First-principles data

r2SCAN gives a Zn atom (bonded to 6 O; 3.59 Å from the defect) at interstitial H (charge -1; as a hydroxyl; nearest metals Ga at 2.4 Å, Ga at 2.6 Å, Ga at 2.8 Å, Ga at 2.9 Å and Ga at 3.1 Å) in amorphous Ga-Zn oxide (Ga:Zn = 2:1) (remark: not checked against measurements; a learned potential made the glass; metals trap two of the electrons; without the cell's charged background, about 0.2 eV higher per unit of positive charge; with the core hole its sign may differ) an initial-state chemical shift of the Zn 1s binding energy from its mean in the defect-free film of -0.21 eV and an initial-state Zn 1s core-level shift (CLS) from the same atom's binding energy in the pristine structure of 0.14 eV. r2SCAN gives a Zn atom (bonded to 4 O and 1 H; to 5 O without the defect; 1.69 Å from the defect) at an O vacancy holding one H (charge -1; as H on metal; the missing O was bonded to 1 Ga and 2 Zn; nearest metals Ga at 1.6 Å, Zn at 1.7 Å, Zn at 2.3 Å, Zn at 3.1 Å and Zn at 3.2 Å) in amorphous InGaZnO_x (In/Ga/Zn molar ratio 1/1/4) (remark: not checked against measurements; a learned potential made the glass; metals trap two of the electrons, and in HSE06 such forms are almost never as stable as charge +1; without the cell's charged background, about 0.2 eV higher per unit of positive charge; with the core hole its sign may differ) an initial-state chemical shift of the Zn 1s binding energy from its mean in the defect-free film of 0.43 eV and an initial-state Zn 1s core-level shift (CLS) from the same atom's binding energy in the pristine structure of 0.29 eV. r2SCAN predicts that a Zn atom (bonded to 4 O; 3.41 Å from the defect) at an O vacancy (charge +2; the missing O was bonded to 3 In and 1 Ga; nearest metals In at 2.4 Å, In at 2.5 Å, Ga at 2.6 Å, In at 2.8 Å and Zn at 3.4 Å) in amorphous InGaZnO_x (In/Ga/Zn molar ratio 5/1/6) (remark: not checked against measurements; a learned potential made the glass; without the cell's charged background, about 0.2 eV higher per unit of positive charge; with the core hole its sign may differ) has an initial-state chemical shift of the Zn 1s binding energy from its mean in the defect-free film of -0.36 eV and an initial-state Zn 1s core-level shift (CLS) from the same atom's binding energy in the pristine structure of 0.01 eV. r2SCAN gives a Zn atom (bonded to 4 O; 3.65 Å from the defect) at interstitial H (charge -1; as a hydroxyl; nearest metals Ga at 2.5 Å, Ga at 2.6 Å, Zn at 2.6 Å, Zn at 2.9 Å and Zn at 3.4 Å) in amorphous Ga-Zn mixed oxide with a molar Ga-to-Zn ratio of 1:1 (remark: not checked against measurements; a learned potential made the glass; metals trap two of the electrons; includes a lasting rearrangement of the glass; without the cell's charged background, about 0.2 eV higher per unit of positive charge; with the core hole its sign may differ) an initial-state chemical shift of the Zn 1s binding energy from its mean in the defect-free film of 0.34 eV and an initial-state Zn 1s core-level shift (CLS) from the same atom's binding energy in the pristine structure of 0.04 eV. r2SCAN gives a Zn atom (bonded to 4 O; 3.57 Å from the defect) at an O vacancy holding one H (charge -1; as H on metal; the missing O was bonded to 1 In, 1 Ga and 2 Zn; nearest metals In at 1.6 Å, Ga at 1.6 Å, Zn at 2.5 Å, Ga at 2.9 Å and Zn at 2.9 Å) in amorphous In-Ga-Zn oxide (In:Ga:Zn = 1:1:2) (remark: not checked against measurements; a learned potential made the glass; metals trap two of the electrons, and in HSE06 such forms are almost never as stable as charge +1; without the cell's charged background, about 0.2 eV higher per unit of positive charge; with the core hole its sign may differ) an initial-state chemical shift of the Zn 1s binding energy from its mean in the defect-free film of -0.35 eV and an initial-state Zn 1s core-level shift (CLS) from the same atom's binding energy in the pristine structure of 0.20 eV. r2SCAN gives a Zn atom (bonded to 3 O; to 4 O without the defect; 2.49 Å from the defect) at an O vacancy with one H 2.2 Å away (charge -1; as H on metal; the missing O was bonded to 1 In and 3 Zn; the metals nearest to the vacant site are Zn at 1.5 Å, In at 1.9 Å, Zn at 2.4 Å, Zn at 2.5 Å and Zn at 3.7 Å) in amorphous InGaZnO_x (In/Ga/Zn molar ratio 2/1/2) (remark: not checked against measurements; a learned potential made the glass; metals trap two of the electrons, and in HSE06 such forms are almost never as stable as charge +1; without the cell's charged background, about 0.2 eV higher per unit of positive charge; with the core hole its sign may differ) an initial-state chemical shift of the Zn 1s binding energy from its mean in the defect-free film of 0.92 eV and an initial-state Zn 1s core-level shift (CLS) from the same atom's binding energy in the pristine structure of 0.60 eV. r2SCAN predicts that a Zn atom (bonded to 4 O; 2.45 Å from the defect) at interstitial H (charge +1; as a hydroxyl; nearest metals Zn at 2.4 Å, Zn at 2.5 Å, Zn at 2.6 Å, Zn at 2.8 Å and Zn at 2.8 Å) in amorphous Ga-Zn mixed oxide with a molar Ga-to-Zn ratio of 1:5 (remark: not checked against measurements; a learned potential made the glass; without the cell's charged background, about 0.2 eV higher per unit of positive charge; with the core hole its sign may differ) has an initial-state chemical shift of the Zn 1s binding energy from its mean in the defect-free film of -0.03 eV and an initial-state Zn 1s core-level shift (CLS) from the same atom's binding energy in the pristine structure of 0.08 eV. r2SCAN gives a Zn atom (bonded to 4 O and 1 H; to 5 O without the defect; 1.93 Å from the defect) at an O vacancy holding two H (charge 0; as two H on metals; the missing O was bonded to 2 In and 2 Zn; nearest metals In at 2.1 Å, Zn at 2.2 Å, Zn at 2.4 Å, In at 2.8 Å and Zn at 3.0 Å) in amorphous In-Zn oxide (In:Zn = 1:2) (remark: not checked against measurements; a learned potential made the glass; includes a lasting rearrangement of the glass; with the core hole its sign may differ) an initial-state chemical shift of the Zn 1s binding energy from its mean in the defect-free film of 0.21 eV and an initial-state Zn 1s core-level shift (CLS) from the same atom's binding energy in the pristine structure of 0.45 eV. r2SCAN predicts that a Zn atom (with a share of the trapped electrons; neighbours O at 1.98, 2.05 and 2.10 Å; nearest metal Zn at 2.45 Å; 4.29 Å from the defect) at interstitial H (charge -1; as a hydroxyl; nearest metals Zn at 2.4 Å, Zn at 2.4 Å, Zn at 2.7 Å, Zn at 2.8 Å and Zn at 2.9 Å) in amorphous In-Zn mixed oxide with a molar In-to-Zn ratio of 1:3 (remark: not checked against measurements; a learned potential made the glass; it may ionize in a larger cell; metals trap two of the electrons, and in HSE06 such forms are almost never as stable as charge +1; includes a lasting rearrangement of the glass; without the cell's charged background, about 0.2 eV higher per unit of positive charge; with the core hole its sign may differ) has an initial-state chemical shift of the Zn 1s binding energy from its mean in the defect-free film of 0.88 eV and an initial-state Zn 1s core-level shift (CLS) from the same atom's binding energy in the pristine structure of 0.35 eV. r2SCAN predicts that a Zn atom (bonded to 4 O; to 5 O without the defect; 2.41 Å from the defect) at an O vacancy with one H 2.3 Å away (charge +1; as H on metal; the missing O was bonded to 1 In, 1 Ga and 2 Zn; the metals nearest to the vacant site are Ga at 2.0 Å, Zn at 2.2 Å, Zn at 2.4 Å, In at 3.0 Å and Ga at 3.1 Å) in amorphous InGaZnO4 (remark: not checked against measurements; a learned potential made the glass; without the cell's charged background, about 0.2 eV higher per unit of positive charge; with the core hole its sign may differ) has an initial-state chemical shift of the Zn 1s binding energy from its mean in the defect-free film of -0.14 eV and an initial-state Zn 1s core-level shift (CLS) from the same atom's binding energy in the pristine structure of 0.02 eV. r2SCAN predicts that a Zn atom (bonded to 4 O; 3.15 Å from the defect) at interstitial H (charge +1; as a hydroxyl; nearest metals Zn at 2.4 Å, Zn at 2.4 Å, Zn at 2.5 Å, Zn at 2.8 Å and Zn at 2.8 Å) in amorphous In-Zn oxide (In:Zn = 1:5) (remark: not checked against measurements; a learned potential made the glass; without the cell's charged background, about 0.2 eV higher per unit of positive charge; with the core hole its sign may differ) has an initial-state chemical shift of the Zn 1s binding energy from its mean in the defect-free film of 0.04 eV and an initial-state Zn 1s core-level shift (CLS) from the same atom's binding energy in the pristine structure of -0.01 eV. r2SCAN predicts that a Zn atom (bonded to 4 O; 3.49 Å from the defect) at interstitial H (charge -1; as H on metal; nearest metals In at 1.8 Å, In at 2.7 Å, Zn at 2.9 Å, In at 2.9 Å and Zn at 3.5 Å) in amorphous In-Zn mixed oxide with a molar In-to-Zn ratio of 1:1 (remark: not checked against measurements; a learned potential made the glass; the structure isn't a minimum in HSE06; usually not the lowest form at this charge; without the cell's charged background, about 0.2 eV higher per unit of positive charge; with the core hole its sign may differ) has an initial-state chemical shift of the Zn 1s binding energy from its mean in the defect-free film of 0.01 eV and an initial-state Zn 1s core-level shift (CLS) from the same atom's binding energy in the pristine structure of 0.04 eV.